Q: What does AM05 give for NiAuPd3Ga [P-6m2] (remark: doubtful: it includes the strain energy of another functional's geometry)?
A: The ΔH_f is -0.17 eV per atom.

Q: What does OFR2 give for CoNbSn [P6̄2m] (remark: doubtful: it includes the strain energy of another functional's geometry)?
A: The ΔH_f is -0.09 eV per atom.